* (11-20)-oriented Mg2Cd2Se3Te surface (R3m), thickness t = 4.3 Å: DFT (PBEsol) surface formation energy 0.32 J/m²
* (100)-oriented HfTaAu surface (P4/nmm), thickness t = 5.1 Å: mBEEF (remark: doubtful: it includes the strain energy of another functional's geometry) surface formation energy 2.09 J/m²
* Zr5Al3N (P63/mcm), Ga-for-Al substitution, on 1 of 12 sublattice sites: DFT (PBEsol) DOS within ~0.4 eV of EF 0.704 states/eV per atom
* PdAu2Zn2 (R-3m): HSE06 hybrid DFT (remark: doubtful: it includes the strain energy of another functional's geometry) formation energy per atom -0.39 eV/atom